At the HSE level, the (Sr_La + V_O) complex in A-type La2O3 (charge 0, spin 1/2, on the O site with 6 La at a mean 2.73 Å, about Cs symmetry, nucleus: La with 6 O at 2.30 to 2.72 Å, with the most spin) (remark: the isotropic part lacks core polarization) shows a smallest-magnitude principal value of the HFC tensor A(¹³⁹La) of 117 MHz, a lanthanum-139 principal hyperfine constant A2 (second largest in magnitude) of 118 MHz and a principal ¹³⁹La hyperfine coupling of largest magnitude of 187 MHz.